DFT results

crystal  system  functional  remark  electron work function (EWF) with adsorbate [eV]
bare Co(0001) surface  intact adsorbed HfCp2Cl2, surface coverage 1.19 nm⁻²  r²SCAN on r²SCAN+rVV10 geometries  -  2.88
O-covered W(110) (0.50 ML, threefold sites, 2×1)  adsorbed product of the step H2 → H* + H* (H2 dissociates at a bond to H), surface coverage 0.88 nm⁻²  r²SCAN on r²SCAN+rVV10 geometries  the product may have lower forms  5.23
bare Cu(111) surface  intact adsorbed AlH3(NEtMe2), surface coverage 1.14 nm⁻²  r²SCAN on r²SCAN+rVV10 geometries  at best metastable, as a reacted form is lower  2.97
bare Mo(110) surface  intact adsorbed SiCl2, surface coverage 0.89 nm⁻²  r²SCAN on r²SCAN+rVV10 geometries  at best metastable, as a reacted form is lower  4.56
bare Ta(110) surface  adsorbed product of the step TiCl3* → TiCl2* + Cl* (earlier: TiCl4 dissociates at its bond to Cl), surface coverage 0.81 nm⁻²  r²SCAN on r²SCAN+rVV10 geometries  may be in another magnetic state; the product may have lower forms  4.04